compound & symmetry & method & ΔHf [eV atom⁻¹] \\
\hline
VSn₂ & #181 & BEEF-vdW & 0.19 \\
SrIn & Cmcm & r2SCAN+D3(BJ)-ATM & -0.57 \\
CZGS & #1 & PET-MAD-S 1.6 (machine-learned potential) & -0.59 \\
KRb₂Ag₃O₆ & #12 & MACE-MPA-0 (machine-learned potential) & -0.76 \\